First-principles data

We ran G0W0 with the Bethe-Salpeter equation (from r2SCAN) on cadmium dichloride (CdCl₂) in #164 and found that its energy of the lowest-lying direct excitonic state at the G₀W₀+BSE level is 5.49 eV and its computed Eb of the optical-gap exciton is 0.62 eV.